First-principles data

compound, symmetry, theory, remark, result
ZrSnS4, P2/m, PBE+D3(BJ), -, min. optical phonon freq. at Γ (imag. as negative) 40.23 cm-1
orthorhombic CrCS, "Pmn2₁, No. 31", LDA, -, min. optical phonon freq. at Γ (imag. as negative) 75.81 cm-1
rhombohedral NaAlSSe, "R3m, No. 160", PET-OMAD-S (machine-learned potential), -, min. optical phonon freq. at Γ (imag. as negative) 121.9 cm-1
tetragonal MnFeCo, "I4mm, No. 107", PET-OMat-S (machine-learned potential), -, min. optical phonon freq. at Γ (imag. as negative) 229.9 cm-1
orthorhombic TiTaW₂, "Cmm2, No. 35", PET-OMAD-S (machine-learned potential), -, min. optical phonon freq. at Γ (imag. as negative) 55.30 cm-1
orthorhombic HfZrNbN₃, "Imm2, No. 44", PET-MAD-S 1.6 (machine-learned potential), -, min. optical phonon freq. at Γ (imag. as negative) 40.48 cm-1
monoclinic TaNbAl₆, "C2/m, No. 12", PET-OMat-S (machine-learned potential), -, min. optical phonon freq. at Γ (imag. as negative) 133.8 cm-1
monoclinic WMoSi₄, "C2/m, No. 12", GGA-PBE, -, min. optical phonon freq. at Γ (imag. as negative) 154.0 cm-1
orthorhombic FeNbO₄ (iron(III) niobate), "Cmmm, No. 65", GGA-PBEsol, not the ground state, min. optical phonon freq. at Γ (imag. as negative) 69.25 cm-1
tetragonal RuFe₂Ni, "P4/mmm, No. 123", MACE-MPA-0 (machine-learned potential), -, min. optical phonon freq. at Γ (imag. as negative) 135.7 cm-1
hexagonal HfMoN₂, "P-6m2, No. 187", GGA-PBEsol, -, min. optical phonon freq. at Γ (imag. as negative) 94.15 cm-1
Hf2TiCN2, P-3m1, GGA-PBE, -, min. optical phonon freq. at Γ (imag. as negative) 113.8 cm-1
monoclinic Sc₂In₂AlN₅, "C2/m, No. 12", MACE-MPA-0 (machine-learned potential), -, min. optical phonon freq. at Γ (imag. as negative) 95.06 cm-1
NaLiH4N2, Fdd2, GGA-PBEsol, -, min. optical phonon freq. at Γ (imag. as negative) -42.86 cm-1; direction-averaged optical dielectric constant 2.827; isotropically averaged refractive index n(λ → ∞) 1.681
rhombohedral Li₂NbBiO₆, "R-3, No. 148", MACE-MPA-0 (machine-learned potential), -, min. optical phonon freq. at Γ (imag. as negative) 118.5 cm-1
cubic MnFePdSi, "F-43m, No. 216", GGA-PBEsol, -, min. optical phonon freq. at Γ (imag. as negative) 213.5 cm-1